At the evGW0@PBEsol level, CdS2Se2Zn3 in Amm2, no. 38 (on the lattice of MgZn3S2Se2) shows a calculated VBM–CBM gap of 2.37 eV.